First-principles data

[r2SCAN+U] Ca2WMoO6 (calcium tungsten molybdenum oxide) [P2_1/c]: electron effective mass = 2.10 m_0
[r²SCAN] ScRh2Sn intermetallic [P4/mmm]: Sc-site V_zz = -1.04 ×10²¹ V/m², Sc quadrupolar asymmetry parameter η_Q = 0.00, magnitude of the Sc quadrupole coupling constant = 5.56 MHz, highest NQR transition frequency for Sc = 1.19 MHz, Rh-site V_zz = -2.05 ×10²¹ V/m², Rh quadrupolar asymmetry parameter η_Q = 0.17